DFT results

Crystal  Space group  Method  DOS near EF (about ±0.4 eV) [states/eV per atom]  Spin polarization ratio near the Fermi energy [%]  Largest atomic spin magnetic moment [μ_B]
tetragonal Fe12Pt3Pd  I4/mmm  DFT (PBEsol)  1.180  -31.67  2.640